semi-Heusler copper manganese antimonide by r2SCAN meta-GGA => states at the Fermi level 0.091 per eV per atom